Simulation summary

[DFT-r2SCAN] TiCoAgAl(110) slab (space group P4mm), 16.1 Å thick film: mean distance to the closest neighbouring atom = 2.512 Å, slab thickness between the outermost nuclei = 14.32 Å, minimum distance between any two atoms = 2.312 Å
[DFT-r2SCAN] TaReSi(10-10) slab (space group P-62m), 5.9 Å thick film: mean distance to the closest neighbouring atom = 2.517 Å, slab thickness between the outermost nuclei = 4.325 Å, minimum distance between any two atoms = 2.351 Å